Calculated properties

Cs2ZnGeO4 (I-4) by r2SCAN+U => net spin moment 0.0 Bohr magnetons per atom
CaFe4O6 (Cmcm) by r2SCAN+U (remark: the magnetic order is undecided) => net spin moment 0.0 Bohr magnetons per atom
ScBe3B2 (P6/mmm) by r2SCAN meta-GGA => net spin moment 0.0 Bohr magnetons per atom
Co2CrSbO6 (R3) by r2SCAN+U => net spin moment 0.3 Bohr magnetons per atom